Calculations on the etch step (*Ge)2(*GeH)GeF + HF(g) → (*Ge)2GeF2 + *GeH2 (HF breaking the Ge-Ge dimer bond) on (100) germanium with a 2×1 dimer reconstruction and every dimer atom singly H-terminated (1.28 nm² slab model) with r2SCAN+rVV10 yield a ΔE_ZPE, adsorbed reactant to TS of -0.07 eV.

Calculations on the etch step F(g) → F (on the site's own Si), with none of the surface's bonds parted (the first reaction of F• near the Si-Si back bond of (*Si)3SiCl) on Si(111) with every top Si atom bearing a single Cl (A = 1.15 nm² per surface cell) with r2SCAN+rVV10 (remark: its electronic state is in doubt; the etchant has already bound at the start; the saddle may be that of another motion) yield a change in activation energy on including zero-point energy, with the barrier taken from the path's initial configuration of -0.03 eV and a zero-point correction to the apparent activation barrier, measured from the separated reactants of 0.03 eV.

With r2SCAN+rVV10, we obtain for the reaction O-Ni(iPr-amd)* + N2H4 → O-Ni(NHNH2)* + HiPr-amd (co-reactant's ligand exchange; following O-H* + Ni(iPr-amd)2 → O-Ni(iPr-amd)* + HiPr-amd; the grafted Ni is bonded to one O and one OH of the surface; iPr-amd = N,N'-diisopropylacetamidinato) on hydroxylated α-cristobalite SiO₂(101) with 4.9 single silanols per nm² (lateral cell area of 1.63 nm²) (remark: the reference surface isn't in its lowest form; the reference surface relaxed to a lower form; the surface rearranged as it relaxed) a change in activation energy on including ZPE, with the adsorbed state as the initial state of -0.14 eV, a ΔZPE of the transition state relative to the separated reactants of -0.02 eV, a zero-point vibrational contribution to ΔE_ads in the pre-reaction state of 0.12 eV and a change in zero-point energy from the separated reactants to the separated products of 0.04 eV.